Calculated properties

- Zr2Pd2CuAu3 (space group P21/m): r2SCAN meta-GGA density 12.90 g/cm3, atomization energy per atom 4.81 eV per atom, DOS at the Fermi level 0.429 per eV per atom